DFT results

In2Te4S [No. 12] was studied in r²SCAN+D3(BJ), where its formation energy equals -0.22 eV per atom. Pb3SnS4 [P21/m] was studied in r²SCAN+rVV10, where its formation energy equals -0.67 eV per atom. Within optB86b-vdW, Li2BeSiSe4 [No. 82] (remark: doubtful: it includes the strain energy of another functional's geometry) is found to have a formation energy of -0.88 eV per atom. La2BiTe [No. 166] was studied in optB88-vdW (remark: doubtful: it includes the strain energy of another functional's geometry), where its formation energy equals -1.37 eV per atom. HfZr2N [No. 166] was studied in PBEsol, where its formation energy equals -0.95 eV per atom. Mg2Cd2Hg4TeSe7 [No. 107] was studied in r²SCAN, where its formation energy equals -0.49 eV per atom. RbKCl2F12 [No. 148] was studied in LDA (remark: doubtful: it includes the strain energy of another functional's geometry), where its formation energy equals -1.48 eV per atom. Au8Ag2InGa [No. 12] was studied in r²SCAN, where its formation energy equals -0.08 eV per atom. Within r²SCAN+rVV10, MgFe4Sn6 [I-42m] (remark: doubtful: it includes the strain energy of another functional's geometry) is found to have a formation energy of 0.12 eV per atom. Within PBEsol, BaCaC2O6 [No. 11] is found to have a formation energy of -2.36 eV per atom. Within PBEsol+D3(BJ), a sheet of delta-GaSe [P63mc] (1 layer) is found to have a formation energy of -0.43 eV per atom. Cu3SnO4 [No. 107] was studied in r²SCAN+D3(BJ) (remark: doubtful), where its formation energy equals -0.73 eV per atom. Within r²SCAN, Ba2GaSnAs [P21/m] is found to have a formation energy of -0.93 eV per atom. Pb2HgS3 [C2/m] was studied in PBEsol, where its formation energy equals -0.39 eV per atom. Zr2Co2Au [No. 127] was studied in SevenNet-l3i5 (machine-learned potential), where its formation energy equals -0.44 eV per atom. Within HSE06, Ba2Au5Sb2As [No. 115] (remark: doubtful: it includes the strain energy of another functional's geometry) is found to have a formation energy of -0.51 eV per atom. Within HSE06, Sr6AlGa3As8 [P1] is found to have a formation energy of -1.04 eV per atom. Within optB88-vdW, Cd4HgS4Se [Imm2] (remark: doubtful: it includes the strain energy of another functional's geometry) is found to have a formation energy of -0.64 eV per atom. Ni15In4Sn [No. 123] was studied in r²SCAN (remark: doubtful), where its formation energy equals -0.06 eV per atom. Ag2In [No. 62] was studied in r²SCAN+D4, where its formation energy equals -0.04 eV per atom. Ti2TaSi4Ge2 [C2] was studied in r²SCAN, where its formation energy equals -0.44 eV per atom. KMg2Cd2As3 [No. 166] was studied in PBEsol, where its formation energy equals -0.44 eV per atom. Within PET-MAD-S 1.6 (machine-learned potential), Ti6CuGa2 [P-62m] is found to have a formation energy of -0.30 eV per atom. Within MACE-MPA-0 (machine-learned potential), ScGaNb2O8 [No. 2] is found to have a formation energy of -2.80 eV per atom.